Within r²SCAN ΔSCF on HSE06 geometries, a Hf atom (bonded to 6 O at 2.04 to 2.30 Å and 1 H at 2.07 Å; bonded to the added H; 1.4 Å into the monoclinic HfO2 from the interface) at an O vacancy with added 2 H (charge +2; 0.9 Å into the monoclinic HfO2 from the interface) in a stack of m-HfO2(001) on a-SiO2 (remark: atoms' shifts narrowly missed their lab check; one small model of the interface; the frozen core made Hf's shifts 21% too large in test molecules) is found to have a change in the same atom's Hf 4f binding energy on introducing the defect of 0.71 eV.
Rh on Hf's site in monoclinic HfO2 (P21/c) (charge -3, atom: Hf with 7 O at 2.06 to 2.31 Å and 1 Rh at 2.70 Å, 2.7 Å from the defect) was studied in PBEsol ΔSCF on r²SCAN geometries (remark: such values missed their lab check, which had only other elements; the frozen core may make Hf's shifts 10 to 20% too large), where its Hf 4f XPS chemical shift relative to the defect-free host equals -0.97 eV.